| Crystal | Symmetry | Functional | Result |
|---|---|---|---|
| PtCu15 | P-6m2 | SevenNet-0 (machine-learned potential) | VRH shear modulus G 42.95 GPa; VRH Young's modulus 117.4 GPa; elastic constant C11 204.4 GPa; elastic constant C12 121.8 GPa; elastic constant C13 109.4 GPa; elastic constant C33 231.1 GPa |
| In5GaN3As3 | Cm | MACE-MPA-0 (machine-learned potential) | VRH shear modulus G 23.51 GPa; VRH Young's modulus 63.80 GPa; Voigt-Reuss-Hill Poisson ratio ν_VRH 0.357; empirically estimated Vickers hardness 3.549 GPa; polycrystalline P-wave velocity 4.203 km/s; polycrystalline transverse sound velocity 1.981 km/s |